CrMo7N8 in #8 by DFT (PBE) -> density of states within about 0.4 eV of the Fermi level 0.439 states/eV per atom
Co6ZrGe6 in #191, +6.75% shear strain between [0001] and [1-100] by DFT (PBEsol) -> density of states within about 0.4 eV of the Fermi level 0.786 states/eV per atom